bare Si(100) in the p(2×2) buckled-dimer reconstruction, Si atom (in H8NSi3; bonded to 3 H and N; Si-N 1.75 Å) of reacted trisilylamine (split into H8NSi3 (on Si) and H (on Si)), adsorption density 0.85 nm⁻² | PBEsol ΔSCF on r2SCAN+rVV10 geometries (remark: its lab check passed, but had no case like this; other products may be lower) | Si 2p3/2 core ionization energy (relative to the vacuum level of the surface with no adsorbate, calibrated using one experimental peak): 106.52 eV | ΔBE(Si 2p3/2) vs. the substrate peak: 2.18 eV